WF2(OH)4²⁻ ion in water solution, triplet state, octahedral geometry | B3LYP-D4/C-PCM with 12 explicit outer waters | mean bond length from W to F 2.066 Å | mean bond length from W to hydroxide 2.028 Å | number of hydrogen bonds donated to the outer waters 3 | number of hydrogen bonds accepted from the outer waters 9